Computed values

- MgScPt4Si2 in Amm2, Pd substituting for Pt (site 2 of 2), 1 in 12: PBEsol substitution energy 0.21 eV
- La2RuSi in R3m, rhombohedral, neutral Ru monovacancy, 28-atom cell: SG4 (remark: doubtful: the average over energy may be far from the value at the Fermi level itself, and can even change the other way) density of states within about 0.4 eV of the Fermi level 1.113 states/eV per atom
- Sc5ZrRu6(0 0 1) in Immm, orthorhombic, 20.2 Å film: PBEsol work function 4.13 eV
- Rh4Co(1 1 0) in I4/m, tetragonal, 12.5 Å film: HSE06 magnetic moment 1.31 μB per atom
- MgZnTe2 in Pnma: r2SCAN volume 36.2 Å³ per atom
- Sr2Ni2As2N(0 1 0) in C2/m, monoclinic, 9.9 Å film: HSEsol (remark: doubtful: it includes the strain energy of another functional's geometry) surface energy 1.01 J/m²
- ordered Sn0.5Ge0.5 in R3m, rhombohedral, neutral Ge monovacancy (site 1 of 4), 32-atom cell: PBEsol density of states within about 0.4 eV of the Fermi level 0.246 states/eV per atom
- Mg3Zn2CdS3Se3 in Cm: r2SCAN hole mass (harmonic mean over directions) 0.524 m_e, energy of mixing from MgZnSSe and MgCdSSe in the Cm structure 7.382 meV/atom
- ordered Cs2BaCl2I0.5Br1.5 in Amm2, orthorhombic: HSE06 volume 47.9 Å³ per atom
- LTO La2CuO4, S at the O position (6-fold site), 1 in 16: r2SCAN lattice constant a 5.539 Å, lattice constant b 13.20 Å, lattice constant c 5.553 Å, mean distance from the doped site to its 2 nearest neighbours 2.095 Å, change in volume per atom 6.510 %
- HfTaMn2(1 1 0) in P4/mmm, tetragonal, 4.3 Å film: PBEsol magnetic moment 0.67 μB per atom
- Pd2Cu2Sn in C2/m, monoclinic: mBEEF density of states within about 0.2 eV of the Fermi level 0.370 states/eV per atom
- SrSiAs2 in I-42d, tetragonal: MS2 electron effective mass 0.39 electron masses
- Ti2Pt2Cu2InAl in P-4m2, Nb substituting for Ti (14-fold site), 1 in 8: HSE06 density of states within about 0.4 eV of the Fermi level 0.194 states/eV per atom
- 4H(a)-TaSe2, Sb at the Ta position (site 1 of 3), 1 in 12: r2SCAN (remark: doubtful: it includes the strain energy of another functional's geometry) substitution energy 3.73 eV
- Ti2RhC(11-20) in R-3m, rhombohedral, 8.9 Å film: r2SCAN density of states within about 0.2 eV of the Fermi level 0.641 states/eV per atom
- La8PtAs3Te4 in R-3m, rhombohedral, neutral native Te interstitial, 32-atom cell: r2SCAN density of states within about 0.4 eV of the Fermi level 0.509 states/eV per atom
- Sr2RuH6(1 1 0) in Fm-3m, cubic, 10.6 Å film: PBEsol surface energy 0.76 J/m²
- Al4P2AsSb in P3m1, (11-20) surface, 6.0 Å film: PBEsol+D3(BJ) (remark: doubtful: it includes the strain energy of another functional's geometry) surface energy 0.97 J/m²
- Zr2TaSe2S3Te in Cm, monoclinic: r2SCAN+D3(BJ) bulk modulus 34 GPa
- ordered K1.5Na0.5PO3F in P-3m1, trigonal, neutral native P interstitial, 42-atom cell: r2SCAN+D3(BJ) net spin moment of the cell 1 μB, largest spin moment on one atom 0.105 μB
- Pd4CuIn in C2/m, (100) surface, 12.5 Å film: HSE06 calculated band gap 0.00 eV
- AgZnCdTlS4 in I-4: HSE06 electron effective mass 0.15 electron masses
- Ti5AgAl4 in P4/mmm, neutral Al vacancy (site 1 of 2), 40-atom cell, from the pure elements: r2SCAN formation energy 3.11 eV